Formula  System  Functional  Remark  Result
gaseous CH3B(CH3)SiCl2CH3  -  ωB97X-D3(BJ)  -  permanent dipole moment 2.77 D
gaseous MoH(O)(OSi(NH2)3)(acac)2  acac: acetylacetonate  ωB97X-D3(BJ)  a species has a lower, rearranged form  permanent dipole moment 4.67 D
gaseous Co(Me-amd)(HCOO)  Me-amd: N,N'-dimethylacetamidinate  ωB97X-D3(BJ)  -  permanent dipole moment 3.47 D
gaseous Fe(C6H4NS)(C5H5)  from the crystal with space group Pnma, 4 formula units per primitive cell  rev-vdW-DF2  -  total dipole moment 4.29 D; lowest ω<sub>harm</sub> 37 cm-1; mean Fe–C bond distance 2.033 Å
gaseous Ru(C17H29)(C13H19) (C17H29 has SMILES CC(C)(C)c1cc(C(C)(C)C)[c-](C(C)(C)C)c1, C13H19 has SMILES C=C(C)[CH-]C1=CCC2CC1C2(C)C)  from the crystal with space group P212121, 4 formula units per primitive cell, hypothetical packing copied from the Fe analogue  rev-vdW-DF2  -  total dipole moment 1.14 D; mean Ru–C bond distance 2.218 Å
gaseous SiCl(CH3)2(NH2)  -  ωB97X-D3(BJ)  -  permanent dipole moment 1.94 D
gaseous Rh(Me-amd)(SiH2Cl)Cl(CO)2  Me-amd: N,N'-dimethylacetamidinate  ωB97X-D3(BJ)  -  permanent dipole moment 4.32 D
gaseous Sb(OH)(OiPr)2  name: hydroxodiisopropoxoantimony  ωB97M-V without VV10//ωB97X-D3(BJ)  -  total dipole moment 1.84 D
gaseous Ni(SiCl3)Cp  -  ωB97X-D3(BJ)  a ground state's spin is unsure  permanent dipole moment 5.58 D
gaseous Lu(C13H28N3)3 (C13H28N3 has SMILES CC(C)N=C([N-]C(C)C)N(C(C)C)C(C)C)  from the crystal with space group P21/c, 4 formula units per primitive cell, hypothetical packing copied from the Ce analogue  rev-vdW-DF2  -  total dipole moment 0.87 D; mean Lu–N bond distance 2.323 Å
gaseous W((CH3)3CN)2(CH3NCH2)(N(CH3)2)  -  ωB97X-D3(BJ)  -  permanent dipole moment 0.87 D
gaseous CH3SiH(CH3)SiCl2CH3  -  ωB97X-D3(BJ)  -  permanent dipole moment 2.35 D
gaseous Zr(OH)3F  -  ωB97X-D3(BJ)  -  permanent dipole moment 3.00 D
gaseous Pt(MeCp)(NH2)3  -  ωB97X-D3(BJ)  a ground state's spin is unsure  permanent dipole moment 3.09 D